We ran PET-OMAD-S (machine-learned potential) on PtAg$_{3}$ (Pm$\bar{3}$m, No. 221) (+1% biaxial strain in the (111) plane) and found that its elastic strain energy is 2.175 meV per atom and its average of the two in-plane principal stresses (tension taken as positive) is 2.097 GPa.
We ran rVV10 on H$_{5}$NCl$_{2}$ (Imm2, No. 44) (at 8 GPa) and found that its lowest zone-center optical phonon frequency (negative if imaginary) is 147.2 cm^-1.